DFT results

Cd5OTe4 (I-4m2) by AK13 -> electron effective mass 0.15 electron masses
PdSe2Br6 (P-1) by LDA -> electron effective mass 1.27 electron masses